Calculated properties

Within DFT (PBEsol), a (100) film of BaAu4As2 (about 12 Å thick (on the ordered crystal's own axes), with Ag for the outermost Au) is found to have a mean density of states in a window of roughly ±0.2 eV centred on EF of 0.230 states/eV per atom.
The (100) surface of SrZnIn2Sn (I4mm) (7.1 Å film) was studied in HSE12s (remark: doubtful), where its mean density of states in a window of roughly ±0.2 eV centred on EF equals 0.360 states/eV per atom.
The (110) surface of TaWCr2 (Fm-3m) (6.4 Å film) was studied in r²SCAN+rVV10, where its mean density of states in a window of roughly ±0.2 eV centred on EF equals 1.247 states/eV per atom.
Within HSE06 hybrid DFT, the (100) surface of BiSb3Te6 (Imm2) (6.5 Å film) (remark: doubtful) is found to have a mean density of states in a window of roughly ±0.2 eV centred on EF of 0.312 states/eV per atom.
Within HSE06 hybrid DFT, a (101) thin film of PdAuAl4 (about 14 Å thick ({111} on the underlying cubic axes), with Sn for the outermost Al) is found to have a mean density of states in a window of roughly ±0.2 eV centred on EF of 0.378 states/eV per atom.
The (110) surface of MgRhCuSn (F-43m) (4.4 Å film) was studied in r²SCAN+SOC (remark: doubtful), where its mean density of states in a window of roughly ±0.2 eV centred on EF equals 0.554 states/eV per atom.
Within DFT-LDA, the (100) surface of TiAl5 (Cmmm) (7.9 Å film) is found to have a mean density of states in a window of roughly ±0.2 eV centred on EF of 0.693 states/eV per atom.
Within HSE06 hybrid DFT, the (100) surface of Fe3Co (P4/nmm) (4.2 Å film) is found to have a mean density of states in a window of roughly ±0.2 eV centred on EF of 0.293 states/eV per atom, a DOS spin polarization near EF of -24.62 % and a maximum atom-resolved spin moment of 3.330 μB.
Within DFT-LDA, Sc4HfCu5 (P4/mmm) is found to have a mean density of states in a window of roughly ±0.2 eV centred on EF of 0.870 states/eV per atom.
The (10-11) surface of Ta2W2Mo (R-3m) (11.3 Å film) was studied in WC, where its mean density of states in a window of roughly ±0.2 eV centred on EF equals 0.843 states/eV per atom.
Within HSE06 hybrid DFT, AuIn4Sb (R-3m) is found to have a mean density of states in a window of roughly ±0.2 eV centred on EF of 0.357 states/eV per atom.
Within DFT (PBEsol), MgY4Te5 (I4/m) is found to have a mean density of states in a window of roughly ±0.2 eV centred on EF of 0.551 states/eV per atom, a shear modulus (VRH average) of 24.42 GPa, a VRH-averaged elastic modulus E of 64.82 GPa, a C11 of 125.8 GPa, a C12 of 39.15 GPa and a C13 of 20.74 GPa.
Zn2InSb2 (P-3m1) was studied in TASK, where its mean density of states in a window of roughly ±0.2 eV centred on EF equals 0.304 states/eV per atom.
The (0001) surface of MoPt3Ni3 (P63/m) (4.3 Å film) was studied in vdW-DF2, where its mean density of states in a window of roughly ±0.2 eV centred on EF equals 1.179 states/eV per atom.
The (110) surface of MgAu7Al2 (I4/mmm) (4.3 Å film) was studied in r2SCAN meta-GGA (remark: doubtful), where its mean density of states in a window of roughly ±0.2 eV centred on EF equals 0.411 states/eV per atom.
MgAu4Zn2Al (R-3m) was studied in HSE06 hybrid DFT, where its mean density of states in a window of roughly ±0.2 eV centred on EF equals 0.205 states/eV per atom.
The (10-10) surface of Y4Ag2ZnAl (R-3m) (4.4 Å film) was studied in HISS, where its mean density of states in a window of roughly ±0.2 eV centred on EF equals 0.739 states/eV per atom.
Hf2Pd3Ag (P4mm) was studied in mTASK, where its mean density of states in a window of roughly ±0.2 eV centred on EF equals 0.299 states/eV per atom.
The (110) surface of W8Cr (I4/mmm) (13.2 Å film) was studied in r2SCAN meta-GGA, where its mean density of states in a window of roughly ±0.2 eV centred on EF equals 0.621 states/eV per atom.
The (100) surface of CaMg2Cu2 (I4/mmm) (6.2 Å film) was studied in DFT (PBEsol), where its mean density of states in a window of roughly ±0.2 eV centred on EF equals 0.458 states/eV per atom.
Within rev-vdW-DF2, the (110) surface of HfTi2Se (Cmcm) (9.9 Å film) is found to have a mean density of states in a window of roughly ±0.2 eV centred on EF of 0.824 states/eV per atom.
The (110) surface of Zr2FeIn (P4/mmm) (4.4 Å film) was studied in DFT-LDA (remark: doubtful), where its mean density of states in a window of roughly ±0.2 eV centred on EF equals 0.920 states/eV per atom and its maximum atom-resolved spin moment equals 0.000 μB.
The (100) surface of Ta2AuAl (I4/mmm) (5.8 Å film) was studied in DFT (PBEsol), where its mean density of states in a window of roughly ±0.2 eV centred on EF equals 0.835 states/eV per atom.
The (100) surface of HfZrTi2As2 (I4mm) (7.5 Å film) was studied in DFT (PBEsol), where its mean density of states in a window of roughly ±0.2 eV centred on EF equals 1.067 states/eV per atom.